Simulation summary

optPBE-vdW predicts that Y₃Cu₃SiGe₂ [P-62m] has a volume per atom of 18.8 A^3/atom. SevenNet-0 (machine-learned potential) predicts that LaPdMnGe₂ [I-4m2] (under biaxial strain of -1% in the (110) plane) has a min. optical phonon freq. at Γ (imag. as negative) of 55.24 cm^-1.